Computed values

Calculations on potassium hexafluoroplatinate(V) (R-3) with r2SCAN yield a size of the spin moment per platinum atom with spin-orbit interaction included of 0.26 Bohr magnetons and a spin contribution to the total magnetic moment with SOC of 0.67 μB per formula unit.